cubic TiO (Pm-3m, no. 221) | DFT (r2SCAN) | total magnetic moment per atom 0.20 μB/atom
tetragonal LiV3Au2H4 (P4/mmm, no. 123) | DFT (PBEsol) | total magnetic moment per atom 0.00 μB/atom
trigonal LiZr3PO5 (P3m1, no. 156) | hybrid DFT (HSE06) | total magnetic moment per atom 0.00 μB/atom
orthorhombic Pd2Cu3Zn4In (Cmmm, no. 65) | DFT (r2SCAN) | total magnetic moment per atom 0.00 μB/atom
WO3 (R3c) | DFT (r2SCAN) | total magnetic moment per atom 0.00 μB/atom
hexagonal MgAl2 (P-62m, no. 189) | DFT (r2SCAN) | total magnetic moment per atom 0.00 μB/atom
tetragonal Th2Si (I4/m, no. 87) | DFT (r2SCAN) | total magnetic moment per atom 0.00 μB/atom
cubic LaMg2In (Fm-3m, no. 225) | DFT (r2SCAN) | total magnetic moment per atom 0.00 μB/atom
orthorhombic Tl3VO4 (Imm2, no. 44) | r²SCAN+rVV10 | total magnetic moment per atom 0.00 μB/atom
tetragonal ZnBeSe2 (I-42d, no. 122) | hybrid DFT (HSE06) | total magnetic moment per atom 0.00 μB/atom
monoclinic InSiHSe4 (P2_1, no. 4) | r²SCAN+rVV10 | total magnetic moment per atom 0.00 μB/atom
orthorhombic CaPdSn2 (Cmcm, no. 63) | DFT (r2SCAN) | total magnetic moment per atom 0.00 μB/atom
trigonal LiPd2Ga3 (P-3m1, no. 164) | DFT (r2SCAN) | total magnetic moment per atom 0.00 μB/atom
KCuS (Pnma) | DFT (r2SCAN) | total magnetic moment per atom 0.00 μB/atom
Y2O3 (R-3c) | DFT (PBEsol) | total magnetic moment per atom 0.00 μB/atom
BiAsO4 (I41/a) | DFT (r2SCAN) | total magnetic moment per atom 0.00 μB/atom